Calculated properties

H3PO4-mediated Si–O bond hydrolysis in Si(OSiH3)(OH)2–OH (SiO2 cluster model) in water, associative attack at 1 molar etchant, with 3 more water molecules included explicitly
functional: ωB97M-V/C-PCM//B3LYP-D4
remark: this method missed its lab check
free energy of the pre-reaction complex with respect to the isolated reactants at 25 °C: 15.7 kJ/mol
ΔG of the adduct intermediate with respect to the separate reactants at 25 °C: 88.8 kJ/mol
Gibbs free energy change from the separated reactants to the product complex at 25 °C: 21.4 kJ/mol

amorphous Ga-Zn-O with Ga:Zn = 1:2, O atom (bonded to 4 Zn; 3.46 Å from the defect) at an O vacancy (charge +2; the missing O was bonded to 3 Zn; nearest metals Zn at 2.1 Å, Zn at 2.7 Å, Zn at 2.7 Å, Ga at 3.2 Å and Zn at 3.3 Å)
functional: LAK on r2SCAN geometries
remark: such values missed their lab check; a learned potential made the glass; includes a lasting rearrangement of the glass
C_Q(¹⁷O): 5.58 MHz

(010) facet of YF3, reaction Y* + 3 F* + 3 HI(g) → Y vacancy + YI3(g) + 3 HF(g) at a top Y atom (originally bonded to 8 F), 1.66 nm² supercell
functional: RPBE//r2SCAN+rVV10
remark: r2SCAN+rVV10 missed its lab check on which materials etch
overall reaction energy, normalized per atom removed: 3.99 eV

thermal ALD cycle WCl5 / purge / N2H4 / purge for W on W(110), doses: 10 Pa for 2 s then 100 Pa for 10 s, with 5 s purges
functional: a mean-field microkinetic model on r2SCAN+rVV10//rev-vdW-DF2 (worse than guessing on published processes)
remark: this model missed its lab check; saturation is unsure, as dense layers rebuild the surface; no growth of W, with solid WCl3 favoured; that may be false, as this functional puts deposition too far uphill
net GPC (W, 200 °C): 0.00 atoms/nm²

CHC(C)CHO adsorbed on Ir(100)
functional: rev-vdW-DF2
q_Bader(ads): -0.53 e
adsorption-induced work function change at a coverage of one adsorbate per 1.19 nm²: 0.13 eV
highest-frequency harmonic mode of the adsorbate: 3048 cm⁻¹

aluminum nitride AlN, Al-site Ge neighboring a N vacancy, net magnetization 0 μB (q = 0), 1 μB (q = -1), metastable geometry for q = 0
functional: HSE06 hybrid DFT
remark: one charge is never the lowest (negative U); such values missed their lab check
relaxation energy in charge state 0, from the equilibrium geometry of charge state -1: 0.78 eV
Huang–Rhys factor in charge state 0, starting from the geometry of charge state -1: 15
effective vibrational quantum ħΩ at charge 0 along the generalized coordinate Q between charge states 0 and -1: 45 meV
relaxation energy in charge state -1, from the equilibrium geometry of charge state 0: 0.77 eV
Huang–Rhys factor in charge state -1, starting from the geometry of charge state 0: 14
effective vibrational quantum ħΩ at charge -1 along the generalized coordinate Q between charge states 0 and -1: 47 meV

reaction Pt(CH3)2(Cp)* → Pt(CH3)(Cp)* + CH3* on Pt(111)
functional: harmonic transition-state theory on r2SCAN+rVV10//rev-vdW-DF2
remark: the same calculation in rev-vdW-DF2 missed its lab check on barriers; an adsorbate's ring lies on the surface, and has nearly left its metal
log10(k_f/s⁻¹) at 200 °C: 6.7
log10(k_f/s⁻¹) at 300 °C: 7.7
log10(k_f/s⁻¹) at 400 °C: 8.4
base-10 logarithm of the per-site reverse rate constant in s⁻¹ at 300 °C and unit coverages: 3.7

free-standing (001) slab of polar orthorhombic (Pca21) ZrO2 with 6 cation layers, polar c axis, 2 NH3 adsorbed on each surface per 27 Å² cell, surfaces labeled by the as-cut polarization
functional: HSE06 on r2SCAN+rVV10 geometries
remark: not checked against measurements; the film left that phase as it relaxed, and what it became depends on the search
slab energy in excess of the bulk crystal and free NH3 at 0 K, divided by the total area of both surfaces: 0.510 J m⁻²
total energy referenced to the bulk monoclinic (P21/c) crystal and isolated NH3 molecules at T = 0 K: 204.3 meV per cation

aqueous conversion of [Mn(C4H3O6)(H2O)3]⁻ (octahedral, sextet, ligand bound by 1 alcohol O and 2 carboxyl O, protonated at alcohol O) to [Mn(C4H4O6)(OH)(H2O)2]⁻ (octahedral, sextet, ligand bound by 2 alcohol OH and 1 carboxyl O, protonated at coordinated alcohol O ×2), balanced by liquid water; ligand, in any protonation state: L-tartrate
functional: ωB97M-V/SMD//B3LYP-D4 with no outer waters
remark: not checked against measurements
standard Gibbs energy change (ΔG°, 25 °C): 7.9 kJ/mol

glassy Si4O5N2, reaction Si-N + HCl → Si-Cl + H-N of one molecule with one Si-N bond, for one typical Si–N bond of length 1.73 Å, Si bound to 2 O and 2 N, departing N bound to 3 Si, Si–N–Si angles of 123° and 125° to this bond
functional: rev-vdW-DF2 on r2SCAN+rVV10 geometries
remark: barely checked against measurements; a learned potential made the glass; probably about 0.2 eV too low, to judge by coupled cluster on molecules; the attacked bond doesn't fully break; a higher saddle may lie on the way
TS energy (relative to the isolated molecule and bare glass): 1.13 eV
energy barrier relative to the most stable pre-reaction complex at the bond: 0.65 eV

gaseous InMe2(SiMe3), name: dimethyl(trimethylsilyl)indium
functional: binary-encounter-Bethe (BEB) theory on G0W0 levels//ωB97X-D3(BJ)
remark: not checked against measurements
Maxwellian electron-impact ionization rate coefficient at T_e = 2 eV: 9.2e-16 m³/s
Maxwellian electron-impact ionization rate coefficient at T_e = 3 eV: 6.5e-15 m³/s
Maxwellian electron-impact ionization rate coefficient at T_e = 5 eV: 3.8e-14 m³/s
Maxwellian electron-impact ionization rate coefficient at T_e = 10 eV: 1.9e-13 m³/s

amorphous In-Ga-O with In:Ga = 1:5, O atom (bonded to 1 In and 2 Ga at 1.85 to 2.16 Å), pristine structure from quench run 4
functional: HSE06 on r2SCAN geometries
remark: such values missed their lab check; a learned potential made the glass
C_Q(¹⁷O): 6.11 MHz

gaseous Zn(SMe), name: (methanethiolato)zinc
functional: binary-encounter-Bethe (BEB) theory on Hartree-Fock orbitals with an ωB97M-V threshold
remark: this method missed its lab check
total electron ionization (EI) cross-section maximum: 10.1 Å²

molybdenum nitride MoN (Pnma), one He atom captured by the Mo monovacancy, He with 6 N and 4 Mo neighbors, including vacancy formation, chemical potentials from gaseous He and pure Mo
functional: r2SCAN+rVV10 on rescaled r2SCAN geometries
remark: not checked against measurements; the defect's cell may have distorted, which slightly raises its energy
solution energy E_sol excluding zero-point energy: 2.26 eV
ZPE-corrected solution energy (ZPE from r2SCAN): 2.37 eV

bixbyite In2O3(111) with a bridging hydroxyl coverage of 3.4 OH/nm², reaction O-InMe2* + H2O2 → O-InMe(OMe)* + H2O (oxidant's insertion; following O-H* + InMe3 → O-InMe2* + CH4; the grafted In is bonded to one O and one OH of the surface), 1.78 nm² supercell
functional: r2SCAN+rVV10
remark: not checked against measurements; a higher saddle may lie on the way; a lower path may exist; other bonds change too; the barrier may be largely the molecule's release from another site
activation energy from the adsorbed state: 1.27 eV
transition-state energy relative to the separated reactants: -0.22 eV
reverse barrier relative to an intermediate state: 3.68 eV

TaN(100) (cubic, clean, distorted), Si atom (bonded to 2 H and 2 N, and to N of the surface) of intact adsorbed SiH2(NEt2)2, surface concentration Γ = 0.65 nm⁻²
functional: RPBE ΔSCF on r2SCAN+rVV10 geometries
remark: its lab check passed, but had no case like this; the thin slab distorts; the surface is metastable, as it has a lower form; the slab is probably too thin, so it may be 0.4 eV off
E_B(Si 2p3/2) (E_F = 0, calibrated to one experimental line): 102.12 eV

Si2CN4 (Aea2), interstitial Ti, with chemical potentials relative to the elements of -3.99 eV for Ti
functional: r2SCAN with HSE06 band edges
remark: a lower state may be missing; the host itself is unstable; the chemical potentials are unsure; not checked against measurements
defect formation energy at the valence band maximum (q = +1): 1.98 eV
defect formation energy at the valence band maximum (q = 0): 4.66 eV
defect formation energy at the valence band maximum (q = -1): 8.42 eV
defect formation energy at the valence band maximum (q = -2): 12.60 eV
E_form (E_F at midgap): 4.66 eV

m-HfO2, O-site S neighboring Cu in an interstitial position, charge 0, spin 1/2, on the O site with 3 Hf at a mean 2.08 Å, about C1 symmetry, nucleus: Cu with 2 O at 1.98 to 2.31 Å, 1 S at 2.20 Å and 4 Hf at 2.65 to 2.84 Å, part of the defect and with the most spin
functional: HSE06 hybrid DFT
remark: this charge is never the stable one
integrated spin magnetization in the atom's Voronoi volume: 0.275 electrons
PAW-sphere s spin population of the atom: 0.078 electrons
l = 1 component of the spin population in the atom's PAW sphere: 0.033 electrons
atomic d spin population ρ_d (PAW sphere): -0.002 electrons

cubic Y2O3, O-site N neighboring an Y vacancy, charge +1, C1 symmetry, further mode above the host's phonon bands: the highest of 2 calculated, largest on an O with 3 Y as neighbours
functional: r2SCAN meta-GGA
remark: the defect has a further local mode, which wasn't calculated
harmonic wavenumber ν̃: 2710 cm⁻¹

3C-SiC (F-43m), Fe on Si's site, 3C polytype, charge -1, spin 5/2, about Td symmetry, nucleus: C with 3 Si at 1.85 Å and 1 Fe at 2.00 Å, 2.0 Å from the atom with the most spin, mean of 4 alike
functional: HSE06 hybrid DFT
isotropic ¹³C hyperfine coupling constant: 3.38 MHz
b(¹³C) (where A∥ = a + 2b): 2.79 MHz
integrated spin magnetization in the atom's Voronoi volume: 0.143 electrons
PAW-sphere s spin population of the atom: 0.004 electrons
l = 1 component of the spin population in the atom's PAW sphere: 0.061 electrons

a Ge vacancy near the interface of SiO2 on Si0.5Ge0.5(001) strained to Si, 9.1 Å into the Si0.5Ge0.5 from interface 2, at a site bonded to 2 Ge + 2 Si
functional: HSE06 hybrid DFT
remark: one site in one model; shallow levels aren't counted; a nearby site is lower; a lower state of another sort isn't counted
equilibrium trap charge state with the Fermi level at E_v of Si0.5Ge0.5: 0.00 e
equilibrium charge state with E_F at the conduction band edge of Si0.5Ge0.5: -2 e

Si, substitutional Se impurity neighboring a substitutional Se impurity, lowest-energy configuration for each charge state
functional: DD-r2SCAN
relaxation volume for q = +2, E_F at the VBM: 11.9 Å^3
relaxation volume of the defect with charge +2, electron chemical potential at the CBM: 6.4 Å^3
linear strain dependence of the formation energy under in-plane biaxial tension on (001), defect charge +2, Fermi level pinned at the valence band edge: -93 meV/%
strain derivative of the defect formation energy for uniaxial stress along [110] (tensile strain positive), charge state +2, E_F at the VBM, minimum over defect orientations: -103 meV/%
maximum strain derivative of the defect formation energy over orientations, uniaxial tension along [110], charge state +2, Fermi level at the VBM: 17 meV/%

gas-phase dissociative ionization Pd(OH)(hfac) + e⁻ → Pd(OH) + hfac⁺ (rearranged) + 2 e⁻, hfac: hexafluoroacetylacetonato
functional: r2SCAN-D4//ωB97X-D3(BJ)
remark: not checked against measurements
thermodynamic threshold energy at 0 K: 13.45 eV

a shorted capacitor of polar (Pca21) Hf0.5Zr0.5O2 (001) between Mo(110) electrodes, 8 cation planes thick, ordered alloy, bcc Mo strained to fit the film, abrupt single-domain model, polarization counted from cubic fluorite, with Hf in place of all the outermost cations at its top interface, polarized away from the top interface
functional: TASK on r2SCAN+rVV10 geometries
remark: not checked against measurements
out-of-plane electric field E_z inside the film (negative if antiparallel to P): 0.4 MV/cm